DFT results

The reaction SiCl2(g) + Cl* → SiCl3* (insertion in a surface bond) at a surface Si atom on chlorine-covered silicon (001)-2×1 surface with its in-plane lattice parameter changed by +3.0% (A = 2.51 nm² per surface cell) was studied in r²SCAN+rVV10 (remark: not checked against measurements), where its ΔE‡ (from the adsorbed state) equals 0.26 eV, its apparent activation energy (TS relative to the separated reactants) equals -0.01 eV, its reverse reaction barrier equals 1.84 eV and its overall kinetic barrier (largest cumulative energy climb between any state and a later one) equals 0.26 eV.
Within r²SCAN+rVV10, the etch step (*O)SiF3 + CH3F(g) → *OCH3 + SiF4(g) (CH3F breaking the last Si-O back bond; once the site has reacted with 2 HF) on amorphous SiO₂ with a surface OH concentration of 4.1 × 10¹⁴ cm⁻² (Si site, reactant r(Si-F) = 1.56, 1.57, 1.57 Å and r(Si-O) = 1.60 Å, rupture of the 1.60 Å bond, A_cell = 1.45 nm²) (remark: this method missed its lab check on barriers; one patch of a glass that a learned potential made; one site of one small amorphous model; the surface is metastable, as it has a lower form) is found to have a barrier height ΔE‡ above the adsorbed pre-reaction complex of 2.19 eV, an E(TS) − E(separated reactants) of 1.79 eV, a reverse barrier height measured from the adsorbed product state of 2.05 eV and an overall activation energy (maximum energy rise from any state to any later state, desorption included) of 2.19 eV.
The etch step (*C)3SiH + H2O(g) + H2O(g) → (*C)3Si(OH) + H2(g) + H2O(g) (H2O replacing H, with a second H2O as the proton's relay) on (0001) face of 4H-SiC with one hydrogen atom bonded to every surface silicon atom (simulation cell of 0.98 nm²) was studied in HSE06-D3(BJ)//r²SCAN+rVV10 with a CCSD(T) cluster correction (remark: r2SCAN+rVV10 missed its lab check on barriers; on the hexagonally stacked one of this polytype's two terraces), where its barrier height ΔE‡ above the adsorbed pre-reaction complex equals 1.58 eV, its E(TS) − E(separated reactants) equals 1.14 eV and its reverse barrier height measured from the adsorbed product state equals 2.34 eV.
The reaction F* + BuSH → SBu* + HF (BuSH = butanethiol) on amorphous HfO2 with 6.7 F per nm² (1.19 nm² cell) was studied in r²SCAN+rVV10 (remark: this method missed its lab check on barriers; includes a rearrangement of the surface; one patch of a glass that a learned potential made; the slab has a lower form), where its barrier height measured from the adsorbed state equals 1.38 eV.
Within HSE06-D3(BJ)//r²SCAN+rVV10, the reaction NH2* + ethanedithiol → C2H5S2* + NH3 (ethanedithiol = 1,2-ethanedithiol) on a-Si₃N₄ with an areal density of 4.3 per nm² for NH₂ and 4.3 per nm² for NH (A = 1.16 nm² per cell) (remark: r2SCAN+rVV10 missed its lab check on barriers; a higher saddle may lie on the way; its edge-sharing tetrahedra may be unusually reactive; one patch of a glass that a learned potential made; the saddle covers only part of the step; the slab has a lower form) is found to have a barrier height measured from the adsorbed state of 0.91 eV and an apparent barrier (transition state vs. separated reactants) of -0.01 eV.
Within HSE06-D3(BJ)//r²SCAN+rVV10 with a ωB97M-V cluster correction, the etch step (*Ge)(*GeH)2GeH + HCl(g) → (*Ge)(*GeH)GeHCl + *GeH2 (HCl breaking the Ge-Ge chain bond) on H/Ge(110) at a coverage of one H on every top-layer Ge atom (simulation cell of 1.36 nm²) (remark: r2SCAN+rVV10 missed its lab check on barriers) is found to have a barrier height ΔE‡ above the adsorbed pre-reaction complex of 2.16 eV, an E(TS) − E(separated reactants) of 2.02 eV, an activation energy of the reverse reaction of 1.68 eV and an E_a,overall (largest value of later-state energy minus earlier-state energy) of 2.16 eV.
The reaction MoCl5 → MoCl4* + Cl* at a full inhibitor layer of butanethiol (bound by BuSH + OH* → C4H9S* + H2O; 3.1 per nm²) on amorphous Ta₂O₅ with 4.7×10¹⁴ OH/cm² (A = 1.27 nm² per cell) was studied in optB88-vdW//r²SCAN+rVV10 (remark: not checked against measurements; an unconfirmed saddle; one patch of a glass that a learned potential made; the slab has a lower form), where its barrier height measured from the adsorbed state equals 1.26 eV.
Within HSE06-D3(BJ)//r²SCAN+rVV10, the reaction Si (second layer) + Ge (top layer) → Si (top layer) + Ge (second layer) (direct exchange between the top two layers; the two bonded atoms swap places directly, with no adatom or vacancy to help) on Cl-covered Ge(001)-2×1 (A = 2.56 nm² per surface cell) (remark: not checked against measurements) is found to have an activation barrier of 2.66 eV and a reverse reaction barrier of 3.03 eV.
The reaction C3H9OSi* + H2 → C3H10OSi + H* at a full inhibitor layer of chlorotrimethylsilane (bound by SiMe3Cl + H* → SiC3H9* + HCl; 2.7 per nm²) on amorphous Al2O3 with 7.2 OH per nm² (1.11 nm² cell) was studied in optB88-vdW//r²SCAN+rVV10 (remark: r2SCAN+rVV10 missed its lab check on layers' densities and losses; one patch of a glass that a learned potential made; the slab has a lower form), where its barrier height measured from the adsorbed state equals 1.84 eV and its apparent barrier (transition state vs. separated reactants) equals 1.74 eV.
The reaction NH3(g) → NH2* + H* (dissociative adsorption; NH2 goes to the Ga atom and H to the N atom) at two bonded surface atoms (bare Ga and bare N) on clean GaN (112̄0) facet (A = 1.14 nm² per surface cell) was studied in rev-vdW-DF2//r²SCAN+rVV10 (remark: r2SCAN+rVV10 missed its lab check on barriers), where its ΔE‡ (from the adsorbed state) equals 1.36 eV, its apparent activation energy (TS relative to the separated reactants) equals -0.26 eV and its reverse reaction barrier equals 0.95 eV.
Within r²SCAN+rVV10, the reaction Ru(tmm)(CO)3 → Ru(tmm)(CO)2* + CO* (Ru(tmm)(CO)3 = tricarbonyl(trimethylenemethane)ruthenium) at a full inhibitor layer of butyltrihydroxysilane (bound by Si(nBu)(OH)3 → SiC4H11O3* + ½ H2; 5.6 per nm²) on bare TiN(100) slab (A = 1.78 nm² per cell) (remark: not checked against measurements; a surface atom is drawn up, over an unknown barrier; from a constrained structure, not a true saddle; its electronic state is in doubt) is found to have a barrier height measured from the adsorbed state of 9.85 eV.
The reaction Mo(cht)(CO)3 → Mo(cht)(CO)2* + CO* (Mo(cht)(CO)3 = tricarbonyl(cycloheptatriene)molybdenum) on clean ruthenium (0001) surface (A = 1.01 nm² per cell) was studied in optB88-vdW//r²SCAN+rVV10 (remark: r2SCAN+rVV10 missed its lab check on barriers; a higher saddle may lie on the way; a lower path may exist; the adsorbed molecule has a nearly broken bond), where its barrier height measured from the adsorbed state equals 0.60 eV.